Pt-Cu-Sn compound Pt₉CuSn₂ in P4/mmm, tetragonal, neutral oxygen interstitial, 24-atom host supercell, chemical potentials taken from the elemental phases / SevenNet-0 (machine-learned potential) / E_form 0.18 eV
cuprous chromite in Cmcm, orthorhombic, neutral chromium monovacancy, 32-atom host supercell, chemical potentials taken from the elemental phases / DFT (PBEsol) / E_form 3.89 eV
ordered In₀.₃₇₅Ga₀.₂₅Al₀.₃₇₅As in Cm, monoclinic, neutral arsenic-on-aluminum antisite defect (site 2 of 3), 48-atom host supercell, chemical potentials taken from the elemental phases / DFT (r2SCAN) / E_form 2.46 eV
ordered Hg₀.₂₅Zn₀.₇₅S₀.₂₅Se₀.₇₅ in P1, triclinic, neutral mercury-on-zinc antisite defect (next to 2 S and 2 Se), 32-atom host supercell, chemical potentials taken from the elemental phases / DFT (r2SCAN) / E_form 1.41 eV
titanium tantalum tungsten carbide Ti₃TaWC₅ in R3m, rhombohedral, neutral carbon monovacancy (site 2 of 5), 40-atom host supercell, chemical potentials taken from the elemental phases / DFT (PBEsol) / E_form 0.69 eV
ordered Ba₀.₇₅Sr₀.₂₅Mg in P4/mmm, tetragonal, neutral magnesium monovacancy (8-fold site), 32-atom host supercell, chemical potentials taken from the elemental phases / DFT (PBEsol) / E_form 0.61 eV
Y4Zn3Al in Pmmm, neutral Y vacancy (next to 2 Al and 6 Zn), 32-atom cell, from the pure elements / SevenNet-l3i5 (machine-learned potential) (remark: doubtful: the cell, or its vacuum, may be too small for this result) / E_form 1.55 eV
lanthanum cobalt silicide La₂CoSi in R3m, rhombohedral, neutral silicon monovacancy, 28-atom host supercell, chemical potentials taken from the elemental phases / DFT (PBEsol) / E_form 2.81 eV
lead cadmium tin selenide Pb₂Cd₂SnSe₅ in C2/m, monoclinic, neutral cadmium monovacancy, 30-atom host supercell, chemical potentials taken from the elemental phases / PET-OMat-S (machine-learned potential) / E_form 1.06 eV
Li3H3N2 in Pm, neutral N vacancy (4-fold site), 32-atom cell, from the pure elements / DFT-LDA (remark: doubtful: it includes the strain energy of another functional's geometry) / E_form 3.40 eV
molybdenum platinum silicide MoPt₂Si₃ in Pmc2₁, orthorhombic, neutral molybdenum self-interstitial, 24-atom host supercell, chemical potentials taken from the elemental phases / WC (remark: doubtful: it includes the strain energy of another functional's geometry) / E_form 4.14 eV
La2Ni4InGa3 in P-4m2, neutral La interstitial, 30-atom cell, from the pure elements / DFT (r2SCAN) / E_form 2.35 eV
potassium yttrium bismuth sulfide K₂YBiS₄ in P2/m, monoclinic, neutral yttrium self-interstitial, 32-atom host supercell, chemical potentials taken from the elemental phases / DFT-LDA (remark: doubtful: it includes the strain energy of another functional's geometry) / E_form -0.89 eV
In₇P₅As₂ in P1, triclinic, neutral indium monovacancy (site 5 of 7), 28-atom host supercell, chemical potentials taken from the elemental phases / hybrid DFT (HSE06) (remark: doubtful: it includes the strain energy of another functional's geometry) / E_form 4.94 eV
W2Ir3Zn in P4/mmm, neutral N interstitial, 24-atom cell, from the pure elements / DFT (PBEsol) / E_form 0.69 eV
magnesium lanthanum silver silicide MgLaAgSi₂ in I4̄m2, tetragonal, neutral silver monovacancy, 25-atom host supercell, chemical potentials taken from the elemental phases / DFT (PBEsol) / E_form 1.39 eV